DFT results

r2SCAN+rVV10 run on Ge(111), with one H on each top Ge atom, etch step (*Ge)GeI3 + H(g) → *Ge• + GeHI3(g) (H• breaking the last Ge-Ge back bond), 1.25 nm² cell (remark: its k-points omit Γ, so the gap may be too wide) finished: highest occupied level of the slab (before the step, relative to vacuum) = -5.19 eV, lowest unoccupied level of the slab (before the step, relative to vacuum) = -4.01 eV